First-principles data

At the PBEsol+DMFT level, CsRhSeS in R3m shows a largest paramagnetic-state d-shell local moment at long times of 0.000 Bohr magnetons and a maximum instantaneous local moment of a d shell of 1.172 Bohr magnetons.

At the PBEsol+DMFT level, a neutral chromium-site vacancy (site 2 of 2) in Ba$_3$Cr$_2$S$_6$ in R$\bar{3}$c (44-atom host supercell) (remark: not the ground state) shows a largest paramagnetic-state d-shell local moment at long times of 3.120 Bohr magnetons and a maximum instantaneous local moment of a d shell of 3.343 Bohr magnetons.

At the PBEsol+DMFT level, FePt$_4$Pd in P4/mmm shows a largest paramagnetic-state d-shell local moment at long times of 2.607 Bohr magnetons and a maximum instantaneous local moment of a d shell of 2.837 Bohr magnetons.

At the PBEsol+DMFT level, Ba$_2$Ni$_3$PdP$_8$ in P$\bar{4}$m2 shows a largest paramagnetic-state d-shell local moment at long times of 0.059 Bohr magnetons, a maximum instantaneous local moment of a d shell of 0.978 Bohr magnetons and a quasi-particle mass in units of the bare band mass of 1.116.

According to PBEsol+DMFT, the (001) surface of CrAl$_{12}$ in Im$\bar{3}$ (d$_{slab}$ = 7.5 Å) has a largest paramagnetic-state d-shell local moment at long times of 1.284 Bohr magnetons, a maximum instantaneous local moment of a d shell of 2.357 Bohr magnetons and a quasi-particle mass in units of the bare band mass of 1.546.

At the PBEsol+DMFT level, B2 VRu shows a largest paramagnetic-state d-shell local moment at long times of 0.448 Bohr magnetons and a maximum instantaneous local moment of a d shell of 1.890 Bohr magnetons.

At the PBEsol+DMFT level, TiZn$_3$ in P6$_3$/mmc shows a largest paramagnetic-state d-shell local moment at long times of 0.235 Bohr magnetons, a maximum instantaneous local moment of a d shell of 1.810 Bohr magnetons and a quasi-particle mass in units of the bare band mass of 1.210.

According to PBEsol+DMFT, VMnAl2 in F-43m has a largest paramagnetic-state d-shell local moment at long times of 0.087 Bohr magnetons and a maximum instantaneous local moment of a d shell of 1.962 Bohr magnetons.

According to PBEsol+DMFT, the (110) surface of TiTaNbRh in F$\bar{4}$3m (d$_{slab}$ = 8.9 Å) has a largest paramagnetic-state d-shell local moment at long times of 0.322 Bohr magnetons, a maximum instantaneous local moment of a d shell of 1.813 Bohr magnetons and a quasi-particle mass in units of the bare band mass of 1.141.

At the PBEsol+DMFT level, Sc2Co3Al in P63/mmc shows a largest paramagnetic-state d-shell local moment at long times of 0.255 Bohr magnetons, a maximum instantaneous local moment of a d shell of 1.433 Bohr magnetons and a quasi-particle mass in units of the bare band mass of 1.426.

At the PBEsol+DMFT level, Al substituting for Si in Co3Si in Fm-3m (1 in 8) shows a largest paramagnetic-state d-shell local moment at long times of 1.567 Bohr magnetons and a maximum instantaneous local moment of a d shell of 1.838 Bohr magnetons.

At the PBEsol+DMFT level, Co3Zn in P4/mmm shows a largest paramagnetic-state d-shell local moment at long times of 0.749 Bohr magnetons and a maximum instantaneous local moment of a d shell of 1.601 Bohr magnetons.

According to PBEsol+DMFT, a substitutional manganese impurity at the vanadium site in VN (vanadium mononitride) in I4$_1$md (on 1 of 18 sublattice sites) has a largest paramagnetic-state d-shell local moment at long times of 1.679 Bohr magnetons and a maximum instantaneous local moment of a d shell of 2.410 Bohr magnetons.

According to PBEsol+DMFT, ScTiCu$_4$InGa in P4/mmm has a largest paramagnetic-state d-shell local moment at long times of 0.637 Bohr magnetons, a maximum instantaneous local moment of a d shell of 1.743 Bohr magnetons and a quasi-particle mass in units of the bare band mass of 1.396.

At the PBEsol+DMFT level, ordered Hf$_{0.5}$Zr$_{0.5}$Ta$_{0.75}$Nb$_{0.25}$Sn in C2 shows a largest paramagnetic-state d-shell local moment at long times of 0.087 Bohr magnetons, a maximum instantaneous local moment of a d shell of 1.699 Bohr magnetons and a quasi-particle mass in units of the bare band mass of 1.012.

At the PBEsol+DMFT level, VW$_2$ in I4/mmm shows a largest paramagnetic-state d-shell local moment at long times of 0.000 Bohr magnetons, a maximum instantaneous local moment of a d shell of 1.780 Bohr magnetons and a quasi-particle mass in units of the bare band mass of 1.078.

According to PBEsol+DMFT, Fe4Pt3Pd in P4/mmm has a largest paramagnetic-state d-shell local moment at long times of 2.696 Bohr magnetons and a maximum instantaneous local moment of a d shell of 2.882 Bohr magnetons.

According to PBEsol+DMFT, Sr2LaFe3O9 in P-3m1 has a largest paramagnetic-state d-shell local moment at long times of 3.990 Bohr magnetons and a maximum instantaneous local moment of a d shell of 4.115 Bohr magnetons.

According to PBEsol+DMFT, a substitutional magnesium impurity at the manganese site in VMnFeCo in F$\bar{4}$3m (on 1 of 8 sublattice sites) has a largest paramagnetic-state d-shell local moment at long times of 2.120 Bohr magnetons and a maximum instantaneous local moment of a d shell of 2.798 Bohr magnetons.

At the PBEsol+DMFT level, Rh$_7$Ni$_2$ in P$\bar{3}$1m shows a largest paramagnetic-state d-shell local moment at long times of 0.249 Bohr magnetons and a maximum instantaneous local moment of a d shell of 1.310 Bohr magnetons.

At the PBEsol+DMFT level, Sb$_2$CrS$_6$ in P$\bar{1}$ shows a largest paramagnetic-state d-shell local moment at long times of 2.887 Bohr magnetons and a maximum instantaneous local moment of a d shell of 3.171 Bohr magnetons.

According to PBEsol+DMFT, VO$_2$ (vanadium dioxide) in Cmcm has a largest paramagnetic-state d-shell local moment at long times of 1.910 Bohr magnetons and a maximum instantaneous local moment of a d shell of 2.149 Bohr magnetons.

At the PBEsol+DMFT level, TaFeAs in Pnma shows a largest paramagnetic-state d-shell local moment at long times of 0.131 Bohr magnetons and a maximum instantaneous local moment of a d shell of 1.703 Bohr magnetons.

At the PBEsol+DMFT level, V$_6$GaPd in Pm$\bar{3}$ shows a largest paramagnetic-state d-shell local moment at long times of 0.445 Bohr magnetons, a maximum instantaneous local moment of a d shell of 1.948 Bohr magnetons and a quasi-particle mass in units of the bare band mass of 1.444.